Simulation summary

1. Br diffusion along the Σ11 (113)[1-10] symmetric tilt grain boundary in fcc Rh: RPBE (remark: the same calculation in r2SCAN missed its lab check) migration barrier of the pair of substitutional Br and a vacancy on Rh sites (along [1-10]) 1.65 eV, migration barrier of the pair of substitutional Br and a vacancy on Rh sites (along [33-2]) 2.26 eV, migration barrier of the Br interstitial or interstitialcy (along [1-10]) 0.82 eV, migration barrier of the Br interstitial or interstitialcy (along [33-2]) 1.26 eV